First-principles data

Crystal; Space group; Case; Theory; Remark; Surface energy γ [J m-2]
Co5Al; P-62m; (10-10) surface, 14.9 Å film; EAM (force field); -; 2.26
ThCr2Si2-type SrRh2As2(100) slab; -; 8.1 Å film; HSE06; doubtful: it includes the strain energy of another functional's geometry; 0.82
BaZnO2; Pnma; (100) surface, 9.0 Å film; r²SCAN+SOC; doubtful: it includes the strain energy of another functional's geometry; 1.03
RbO4Br(100) slab; Pnma; 9.4 Å film; PBEsol; -; 0.16
HfTe2Cl2(110) slab; C2/m; 10.7 Å film; PBEsol; -; 0.12
La3In2Ga2(001) slab; C2/m; 7.8 Å film; BLYP; doubtful: it includes the strain energy of another functional's geometry; 0.59
MgHfPt2Sb2; I-42d; (110) surface, 6.7 Å film; HISS; doubtful: it includes the strain energy of another functional's geometry; 1.45
SrPtIn; P213; (001) surface, 10.5 Å film; r²SCAN; -; 0.79
TiIrGe; Pnma; (010) surface, 7.9 Å film; r²SCAN; -; 1.96
CaYSe2F(100) slab; P4/nmm; 5.9 Å film; PBEsol; doubtful: the cell's symmetry or starting geometry may have kept it from a lower structure; 0.86
LaCuNiGe2(100) slab; I-4m2; 6.3 Å film; PET-OMat-S (machine-learned potential); -; 1.21
TaWMoSi6(110) slab; I4mm; 9.1 Å film; HSE06; doubtful: it includes the strain energy of another functional's geometry; 2.49
Rh2NiIn3(10-10) slab; P-3m1; 3.9 Å film; HSE06; doubtful: it includes the strain energy of another functional's geometry; 1.31
RuNi5(001) slab; Pmmn; 10.0 Å film; r²SCAN; -; 2.56
Ca2PdAu(010) slab; P21/m; 8.9 Å film; PBEsol; -; 0.91
TaTi2SiC4(11-20) slab; P3m1; 8.2 Å film; r²SCAN+D3(BJ); -; 2.24
Y3PSb2(110) slab; I4/mmm; 11.9 Å film; r²SCAN+SOC; doubtful: it includes the strain energy of another functional's geometry; 0.58
CaAuAl(100) slab; P4/nmm; 19.3 Å film; r²SCAN; -; 0.99
Co3PtNi2(001) slab; I41/amd; 21.0 Å film; PET-OMat-S (machine-learned potential); -; 2.51
Pt3In(0001) slab; P63/mmc; 9.2 Å film; OFR2; doubtful: it includes the strain energy of another functional's geometry; 1.50
ScZr2Bi; Cmcm; (001) surface, 6.4 Å film; PBEsol; -; 1.48
AuO(001) slab; C2/c; 5.1 Å film; HSE06; doubtful: it includes the strain energy of another functional's geometry; 1.15
ScIrCoGa(110) slab; F-43m; 12.9 Å film; PET-OMat-S (machine-learned potential); -; 1.60
Mg3BN3; P63/m; (0001) surface, 4.5 Å film; HSE06; -; 0.71